monoclinic CoNi₅ (space group P2/m); DFT (PBEsol); density of states within about 0.2 eV of the Fermi level 1.375 states/eV per atom; spin polarisation near the Fermi level -76.27 %; largest spin moment on one atom 1.691 μB
cubic Cl₆FeFr₂Na (space group Fm3̄m), (110) facet, 14.6-Å-thick slab; optPBE-vdW; ionization energy 6.18 eV